Computed values

Ba2SrCaTe4 in P2/m by TASK => hole conductivity effective mass (directional harmonic mean) 0.464 m_0
AlLiO$_{8}$Te$_{2}$ in C2/m by DFT (r2SCAN) (remark: doubtful) => hole conductivity effective mass (directional harmonic mean) 1.826 m_0
Br$_{6}$CsMgSb in P312 by DFT-LDA (remark: doubtful) => hole conductivity effective mass (directional harmonic mean) 4.339 m_0
Ag$_{2}$F$_{2}$Pb$_{2}$SeTe in P4mm by DFT (r2SCAN) => hole conductivity effective mass (directional harmonic mean) 0.376 m_0
RbKZn2Sb2 in P-3m1 by WC => hole conductivity effective mass (directional harmonic mean) 0.087 m_0
Ba$_{2}$GeO$_{6}$Si in Fm$\bar{3}$m by DFT (PBEsol) (remark: doubtful: the gap is so narrow that the bands may be inverted) => hole conductivity effective mass (directional harmonic mean) 0.967 m_0
Ga2AlAs3 in Cmc21 by PBEsol+D3 => hole conductivity effective mass (directional harmonic mean) 0.173 m_0
cadmium orthogermanate in C2/m by DFT (r2SCAN) => hole conductivity effective mass (directional harmonic mean) 1.806 m_0
AlInSe$_{4}$Sr in P4/nbm by DFT (r2SCAN) => hole conductivity effective mass (directional harmonic mean) 0.849 m_0, maximum zone-centre phonon frequency ω$_{max}$ of the modelled cell 382.6 cm-1
Mo$_{3}$S$_{2}$Se$_{3}$Te in P1 by r2SCAN+rVV10 => hole conductivity effective mass (directional harmonic mean) 0.516 m_0
cadmium metatantalate in C2/m by DFT (r2SCAN) => hole conductivity effective mass (directional harmonic mean) 1.187 m_0
Cl$_{4}$LiMgNa in P2/m by SCAN+rVV10 => hole conductivity effective mass (directional harmonic mean) 1.479 m_0
AgInLa$_{4}$S$_{8}$ in F$\bar{4}$3m by DFT (r2SCAN) => hole conductivity effective mass (directional harmonic mean) 1.745 m_0, maximum zone-centre phonon frequency ω$_{max}$ of the modelled cell 312.3 cm-1, ΔE$_{mix}$ vs. F$\bar{4}$3m La$_{5}$AgS$_{8}$ and F$\bar{4}$3m In$_{5}$AgS$_{8}$ 21.06 meV atom⁻¹
Ni$_{3}$Si$_{3}$Ti$_{2}$Zr in P3m1 by DFT (PBEsol) (remark: doubtful) => hole conductivity effective mass (directional harmonic mean) 1.165 m_0
Ga$_{2}$Rb$_{2}$SeTe$_{3}$ in C2 by DFT (r2SCAN) => hole conductivity effective mass (directional harmonic mean) 0.561 m_0
AgAuClI in Cm by WC => hole conductivity effective mass (directional harmonic mean) 1.278 m_0
OsP$_{4}$Ru in P2/m by OFR2 => hole conductivity effective mass (directional harmonic mean) 0.393 m_0
Pb$_{5}$SeTe$_{4}$ in R$\bar{3}$m by DFT (r2SCAN) (remark: doubtful) => hole conductivity effective mass (directional harmonic mean) 0.134 m_0
NbO$_{6}$Rb$_{2}$Ta in R3m by DFT (PBEsol) (remark: doubtful) => hole conductivity effective mass (directional harmonic mean) 1.698 m_0
Bi$_{2}$CsKO$_{4}$ in C2 by DFT (PBEsol) => hole conductivity effective mass (directional harmonic mean) 1.805 m_0, isotropic shear modulus μ (Hill approximation) 10.04 GPa, E$_{Hill}$ 26.08 GPa, polycrystalline Poisson's ratio ν (Hill average) 0.298, longitudinal sound velocity v$_{l}$ (polycrystalline) 2.373 km/s
AgGaGeSe$_{4}$ in I$\bar{4}$ by DFT-LDA => hole conductivity effective mass (directional harmonic mean) 0.217 m_0
Ge$_{2}$Mo$_{3}$Si$_{4}$ in C2 by HISS (remark: doubtful) => hole conductivity effective mass (directional harmonic mean) 0.483 m_0
Cu$_{2}$Fr$_{2}$Te$_{4}$Ti in C222 by DFT (r2SCAN) => hole conductivity effective mass (directional harmonic mean) 1.011 m_0
BeZnSnPbP4 in I-4 by DFT (r2SCAN) => hole conductivity effective mass (directional harmonic mean) 0.165 m_0